First-principles data

Compound	Space group	Case	Theory	Remark	Result
AlP (aluminum phosphide)	No. 216	substitutional Cd on the Al site at the P-core 30° Shockley partial, Burgers vector 1/6⟨112⟩, line along ⟨110⟩, glide plane (111), core structure: glide set, with its core atoms paired along the line, one defect per 15.5 Å of line	HSE06 on r2SCAN geometries	the same calculation in r2SCAN missed its lab check in Si; includes the potential of a charged line, which depends on the cell	defect–dislocation binding energy for q = -1, positive for attraction 0.64 eV
Ga2O3 (amorphous)	-	Ga atom (neighbours O at 1.81, 1.87, 1.88 and 1.93 Å; nearest metal Ga at 2.99 Å; 4.33 Å from the defect) at an O vacancy holding one H (charge 0; as H on metal; the missing O was bonded to 3 Ga; nearest metals Ga at 1.5 Å, Ga at 1.7 Å, Ga at 2.7 Å, Ga at 2.8 Å and Ga at 3.4 Å)	HSE06 on r2SCAN geometries	not checked against measurements; a learned potential made the glass; this method's Ga and In couplings were 30 to 70% too small in two measured radicals; the isotropic part lacks core polarization; this form is never the stable one in HSE06	Ga-69 isotropic HFCC 80.0 MHz; principal value of A(⁶⁹Ga) with the smallest magnitude 76.0 MHz; ⁶⁹Ga hyperfine coupling A_yy (intermediate-magnitude principal value) 77.0 MHz; largest-magnitude principal component of the gallium-69 hyperfine interaction 86.0 MHz
amorphous phase of CaMgSi2O6	-	reaction Si-O + NH3 → Si-NH2 + H-O of one molecule with one Si-O bond, at one 1.62 Å bond picked for a low transition state, with the attacked Si bonded to 4 O, and the leaving O to 1 Si, 2 Mg and 1 Ca at angles of 77°, 96° and 147° to the bond	r2SCAN on r2SCAN+rVV10 geometries	barely checked against measurements; a learned potential made the glass; other bonds change too; probably about 0.2 eV too low, to judge by coupled cluster on molecules; the search is unsure in glasses with a metal; the highest of 3 saddles; includes the molecule's move from another atom, where it may react more easily; the attacked bond doesn't fully break	E_a (from the molecule's lowest state next to the bond) 1.56 eV
H diffusion along the (11-21)[1-100] symmetric tilt grain boundary in hcp Ti	-	-	r²SCAN	this method missed its lab check	E_m of interstitial H along [1-100] 0.31 eV; E_m of interstitial H along [11-2-6] 0.32 eV
Lu-doped antipolar orthorhombic Pbca Hf0.5Zr0.5O2 with 6.25% Lu on the cation sites and 1.56% charge-compensating O vacancies on the O sites	-	film constrained in plane to the (111) net of the polar phase, biaxially strained by +2%, own lowest-energy orientation, alloy modeled by one Hf15Zr15Lu2O63 SQS	r2SCAN+rVV10	not checked against measurements	energy relative to the polar o-phase (Pca2_1) film -8.7 meV per formula unit
H3O⁺-assisted cleavage of the Nb–O bond by HF in water for the NbO(OH)2-ONbO(OH)2 cluster model of Nb2O5	-	with 3 extra waters treated explicitly, 1 mol L⁻¹ preassembled etchant, metal first coordinates the incoming group	ωB97M-V/C-PCM//B3LYP-D4	this method missed its lab check; a structure keeps a stray imaginary mode; includes the metal's uptake of water; the metal may hold too few waters; forms with a further bridge, which can be much lower, were left out	complexation free energy at 25 °C (reactant complex minus separated reactants) -76.3 kJ mol⁻¹
clean GaN(10-10) surface	-	C atom (in C8H13Pt; bonded to 3 H and C) of reacted Pt(MeCp)Me3 (split into C8H13Pt (on Ga and N) and CH3 (on Ga)), 1.01 nm⁻² coverage	r2SCAN+rVV10	other products may be lower	d_min(C–H) 1.09 angstrom; d_max(C–H) 1.10 angstrom; d_C-C 1.55 angstrom; Δz above the uppermost heavy atom of the adsorbate-free surface 2.3 angstrom
the reactant complex of the gas-phase protolysis Al(C2H5)(CH3O)2 + CH3OH → Al(CH3O)3 + C2H6	-	singlet	ωB97M-V//ωB97X-D3(BJ)	not checked against measurements	ΔH_298 with respect to the isolated reactants -90.3 kJ mol⁻¹
rhodium at the coincidence-lattice interface of copper (111) with the nitrogen-terminated (111) face of TiN	-	1 solute per 0.66 nm², 4:3 surface unit cell match, twist angle 30°, TiN strain -2.4% and -2.4%	PBEsol	not checked against measurements; an idealized interface, with no sites tried inside the TiN	impurity segregation energy from substitutional solution in bulk copper, energetically most favourable site (negative if bound) 0.02 eV
product complex of the vapor-phase ligand redistribution TiF4 + SnCl4 → TiClF3 + SnCl3F	-	spin singlet	r2SCAN-D4//ωB97X-D3(BJ)	not checked against measurements	ΔH_298 with respect to the isolated reactants 14.4 kJ mol⁻¹
Rh(110)/P21/c-ZrO2(001)/Rh(110) heterostructure in short circuit	-	film of 8 cation layers held to the polar phase's cell, 2-fold axis a along the polar phase's long axis, face-centred cubic Rh in-plane strained to the film, abrupt, single domain	PBEsol with a finer k-mesh on r2SCAN+rVV10 geometries	not checked against measurements	total energy referenced to the corresponding polar-phase capacitor -45 meV per formula unit
the aqueous cleavage of the Si-O bond of Si(OSiH3)(OH)2-OSiH3 (a cluster model of SiO2) by acid hydrolysis with H3O⁺	-	no further explicit waters, etchant at 1 mol/L, associative path	B3LYP-D4/C-PCM	this method missed its lab check; with so few waters the barrier may be far off	Gibbs free energy increase at 25 °C between the two points that define the ωB97M-V barrier 75.1 kJ mol⁻¹
amorphous GeO2	-	one N2 molecule, at one cell's lowest site, centred 3.22 Å from the nearest atom of the undisturbed glass, closest contact N to O 3.02 Å	rev-vdW-DF2 on r2SCAN+rVV10 geometries	not checked against measurements; a learned potential made the glass	solution energy E_sol (gas-phase reference, negative = bound) -0.29 eV
c-indium oxide	-	chromium at an interstitial site, in the lowest-energy configuration along its migration path	HSE06	depends on the cell's size; a rival form or path lies close; the supercell may bias an open shell's anisotropy; not checked against measurements	lowest principal value of the defect elastic dipole, q = +3, Fermi energy at the valence-band maximum (expansion positive) 8.6 eV; elastic dipole tensor, middle principal component, q = +3, E_F at VBM, positive if the defect expands the lattice 8.6 eV; P_max(q = +3, E_F = E_VBM), largest eigenvalue of the elastic dipole tensor (positive = expansion) 15.5 eV
monoclinic zirconia	No. 14	defect pair of titanium on the zirconium site and nitrogen on the oxygen site, charge +2, spin 1/2, on the O site with 3 Zr at a mean 2.09 Å, about C1 symmetry, nucleus: Zr with 6 O at 2.05 to 2.27 Å and 1 N at 2.37 Å, 2.37 Å from the atom with the most spin	DD-PBE0 on HSE06 geometries	hardly checked against measurements for such a metal; the isotropic part lacks core polarization	⁹¹Zr anisotropic hyperfine coupling constant b (A∥ = a + 2b) 0.36 MHz
balanced reaction MoCl4(g) + 10/3 SiH3N(CH3)2(g) → MoSi2(s) + 4/3 SiCl3N(CH3)2(g) + 2 CH3NCH2(g) + 6 H2(g)	-	-	rev-vdW-DF2	this method missed its lab check, putting depositions too far uphill	reaction energy without zero-point or thermal corrections -1.99 eV; ΔG_rxn (200 °C, each gas at 1 bar) -4.94 eV; ΔG_rxn (300 °C, each gas at 1 bar) -5.45 eV; ΔG_rxn (400 °C, each gas at 1 bar) -5.97 eV